First-principles data

Cu (space group Fm-3m), brittle cleavage along a (111) sheet of Ag solutes occupying Cu lattice sites, 1 Ag per 3 primitive in-plane unit cells (planar density 6.03 × 10¹⁴ cm⁻²), electrically neutral cell, fracture plane between layers initially 2.06 Å apart by RPBE on rescaled r²SCAN geometries (remark: not checked against measurements) => change in the rigid work of separation per Ag atom (from the pure crystal's) -0.36 eV, peak traction (in rigid separation, estimated at r2SCAN's peak opening) 15.0 GPa, relative change in the peak traction (from the pure crystal's, estimated at r2SCAN's peak opening) -13.3 %